Calculated properties

compound; symmetry; case; theory; calculated Eg [eV]
AuLi5Cl6; R3; -1.2% uniaxial strain along [0001]; PBE0@PBE; 4.7
AgPrH2; P-3m1; at 1.5 GPa; LDA (VWN); 0.0